ωB97X-D3(BJ) predicts that gaseous TeH(NEt2)⁻ (doublet, in loosely held pieces, anion of: (diethylamido)hydridotellurium) has a Hirshfeld charge on the Te atom of -0.76 e and a Hirshfeld spin population on the Te atom of 0.02.